First-principles data

## CuNbO₃ (space group P-1), (0 1 0) face, film thickness 13.5 Å
DFT (r2SCAN) results
⟨d_NN⟩: 1.881 Å
slab thickness between the outermost nuclei: 12.81 Å
shortest interatomic contact: 1.797 Å

## CdCN₂ (cadmium carbodiimide) (space group R-3m), (11-20) face, film thickness 5.3 Å
DFT-LDA results
E_vac − E_CBM: 3.3 eV

## Mn2AuC (space group R-3m), (11-20) surface, 8.6 Å film
DFT (PBEsol) results
work function φ: 4.4 eV

## In3NP2 (space group Imm2), (100) surface, 7.9 Å film
DFT-LDA results
ionisation energy: 5.4 eV

## WRhPt3Ni (space group Cmcm)
DFT (PBEsol) results
remark: without LO-TO splitting
maximum zone-center phonon frequency (no LO-TO splitting): 230 cm^-1

## Ba₂Au₄Ga₃Sb (space group P-4m2), substitutional arsenic impurity at the antimony site (As_{Sb}), 1 of 4 replaced
DFT (r2SCAN) results
substitution energy E_sub: 0.1 eV

## CaMnReO8 (space group Cm)
HSE06+D3(BJ) results
theoretical band gap: 3.4 eV

## Ba₂MgSeO₆ (space group Fm-3m)
DFT (PBEsol) results
E_f: -2.1 eV/atom

## Ba₃Pb₅ (space group Cmcm), (1 1 0) face, film thickness 14.0 Å
SG4 results
work function φ: 2.8 eV

## Ca₂Rh₄AlSi₃ (space group C222), substitutional indium impurity at the silicon site (In_{Si}) (4-fold site), 1 of 9 replaced
hybrid DFT (HSE06) results
substitution energy E_sub: 0.6 eV

## ordered Mg₀.₄Hg₀.₂Zn₀.₄Te (space group Imm2)
DFT (PBEsol) results
K_0: 42 GPa

## Cu₂HfSSe₂ (space group P-1)
hybrid DFT (HSE06) results
theoretical largest spacing between adjacent energy levels near the Fermi level: 1.542 eV
theoretical occupied-unoccupied gap: 1.542 eV

## PtNi3 (space group R-3m), (10-10) surface, 5.3 Å film
r2SCAN+rVV10 results
magnetization M: 0.8 μB/atom

## Cr₃N (space group P6₃22)
hybrid DFT (HSE06) results
electronic density of states near the Fermi level (within about 0.2 eV): 0.629 states/eV per atom

## ordered In₀.₅Ga₀.₁₂₅Al₀.₃₇₅P (space group Cm), neutral indium vacancy (V_{In}) (site 3 of 3), calculated in a cell of 32 atoms
AM05 results
remark: doubtful: the moment doesn't fit the electron count, so bands are partly filled on this k-mesh
net magnetic moment of the simulation cell (spin only): 0.555 μB
maximum atom-resolved spin moment: 0.067 μB

## MgCd₂STe₂ (space group P3m1), (11-20) face, film thickness 4.4 Å
hybrid DFT (HSE06) results
⟨d_NN⟩: 2.599 Å
slab thickness between the outermost nuclei: 2.987 Å
shortest interatomic contact: 2.463 Å

## ordered Cd₀.₅Zn₀.₅S₀.₇₅Te₀.₂₅ (space group R3m), (11-20) face, film thickness 8.1 Å
r2SCAN+SOC results
remark: doubtful: it includes the strain energy of another functional's geometry
surface energy γ: 0.2 J m⁻²

## SrMg₂ScAu₄ (space group R-3m)
DFT (PBEsol) results
electronic density of states near the Fermi level (within about 0.4 eV): 0.541 states/eV per atom

## Ga₆SbAs₅ (space group P31m), substitutional cadmium impurity at the gallium site (Cd_{Ga}) (site 2 of 3), 1 of 18 replaced
PET-OMat-S (machine-learned potential) results
substitution energy E_sub: 0.6 eV

## FeRh₃Al₂ (space group P4/mmm), (1 0 1) face, film thickness 5.6 Å
hybrid DFT (HSE06) results
magnetization M: 0.8 μB/atom

## Ba₂SeH₂ (space group I4/mmm)
DFT (r2SCAN) results
G_VRH: 18.37 GPa
Young's modulus (Voigt–Reuss–Hill average): 47.05 GPa
ν_H: 0.281
longitudinal wave speed c_L in a polycrystal: 3.519 km s⁻¹
polycrystalline shear wave velocity: 1.944 km s⁻¹
Θ_D (elastic): 222.7 K

## ordered Mg₀.₂₅Hg₀.₅Zn₀.₂₅Te (space group R3m), (11-20) face, film thickness 11.3 Å
DFT (PBEsol) results
E_vac − E_CBM: 4.1 eV

## VO (vanadium(II) oxide) (space group P4/nmm), (1 0 0) face, film thickness 12.6 Å
hybrid DFT (HSE06) results
theoretical band gap: 0.0 eV

## SnTeS₄ (space group P2/m)
PET-OMat-S+D3(BJ) (machine-learned potential) results
volume: 23 Å³ per atom